Within r2SCAN with HSE06 band edges, a strontium vacancy (VSr) in double perovskite NdO₆Sr₂Ta (at the defect's most favorable μ limit) is found to have a defect formation energy E^f for a mid-gap Fermi level of 0.73 eV.

Within r2SCAN+rVV10 with HSE06 band edges, arsenic-site oxygen (OAs) in tetragonal As₄CdMgSn₂ [I-4] (at the defect's most favorable μ limit) is found to have a defect formation energy E^f for a mid-gap Fermi level of 3.04 eV.

A sulfur antisite on the cadmium site (SCd) in wurtzite CdS (at the defect's most favorable μ limit) was studied in r2SCAN+rVV10 with HSE06 band edges, where its defect formation energy E^f for a mid-gap Fermi level equals 2.06 eV.

Within r2SCAN with HSE06 band edges, La on Ca's site in CaZrGeO5 [P-1] (in the growth that favours it most) is found to have a defect formation energy E^f for a mid-gap Fermi level of -0.46 eV.